Formula  System  Theory  Mode kinetic energy fraction on the smaller contributor of 2 nearby Ga atoms  Angle between the c axis and the displacement of the defect Li atom [degrees]
wurtzite gallium nitride  Sn_Ga-Li_Ga, charge -1, Cs symmetry, local vibrational mode: the 6th highest of 9, mainly a stretch of N-Li, in a phonon gap  r2SCAN  0.02  4